Simulation summary

## Ca4AsTe2Br in #10
r2SCAN+rVV10 results
energy separation between the two highest valence bands: 0.00 eV